Simulation summary

When a Na<sub>Ni</sub> center in NiSi<sub>2</sub> in Fm-3m is calculated with r2SCAN, the Na Bader charge is 0.70 e, the Na magnetic moment is 0 Bohr magnetons, the relaxation volume ΔV<sub>rel</sub> is 19.9 Å^3 and the closest Na-Si contact is 2.52 Å.

We ran r2SCAN on Na diffusion via vacancies in OsAl in Pm-3m (replacing aluminum, with an aluminum-site vacancy as its partner) (remark: in the lowest pair an atom of Os has filled the Al vacancy and left its own site empty) and found that its Bader charge on Na in the most stable configuration is 0.74 e, its m_Na, lowest-energy state is 0 Bohr magnetons, its defect-induced volume change upon relaxation, lowest-energy state is 3.1 Å^3, its closest Na-Os contact in the lowest-energy structure is 2.64 Å and its closest Na-Al contact in the lowest-energy structure is 2.84 Å.

We ran r2SCAN on sodium in place of an niobium atom in amorphous Ni<sub>60</sub>Nb<sub>40</sub> (avg. over sites) (remark: a learned potential made the glass) and found that its q<sub>Bader</sub>(Na) is 0.73 e, its Na Bader volume is 7.1 Å^3, its μ(Na) is 0 Bohr magnetons and its shortest interatomic distance from Na is 2.65 Å.

When Na<sub>Cu</sub>–Na<sub>Cu</sub> in cuprite Cu<sub>2</sub>O (charge 0, atom: Na with 4 O at 2.20 to 2.38 Å and 3 Cu at 2.64 to 2.79 Å, part of the defect) is calculated with r2SCAN, the ground-state Bader charge of Na is 0.84 e.